DFT results

With r²SCAN, we obtain for Li2Pd3Ag4 (space group C2/m) a principal EFG component Vzz at the Li site of 0.06 ×10²¹ V/m², an EFG asymmetry parameter η at the Li site of 0.40, a magnitude of e²qQ/h at the Li site of 0.056 MHz and a highest NQR transition frequency for Li of 0.029 MHz.
With r2SCAN+rVV10, we obtain for Cs2Nd2PaS6 (space group C2/m) an effective density of states for holes at room temperature of 6.3e+20 per cm³, an energy separation to the next valence band of the same spin of 2.22 eV and an absolute energy difference between the majority- and minority-spin VBMs of 2.29 eV.
With HSE, we obtain for NbSe2IBr (space group P-1) a calculated VBM–CBM gap of 1.8 eV.
Calculations on Y6GaTe3Se2 (space group C2/m) with r2SCAN+rVV10 yield a C46 of 22.0 GPa.
With r²SCAN, we obtain for Ba(OH)I·4H2O (space group P-1) a r2SCAN Eg w/o SOC of 4.22 eV.
With r²SCAN, we obtain for LaMg4Pd (space group Pmma) a 450 nm reflectance of 63 %, a 550 nm reflectance of 65 %, a 633 nm reflectance of 68 % and a 650 nm reflectance of 68 %.
Calculations on SrRu2Al2B (space group P4/mmm) with r²SCAN yield an interband imaginary permittivity ε″ at 3 eV of 9.0 and an interband imaginary permittivity ε″ at 5 eV of 7.0.
With r²SCAN, we obtain for V5Cr4Ni (space group P4/mmm) an optical dielectric constant (real part, 633 nm) of 14 and an ε″(633 nm) of 23.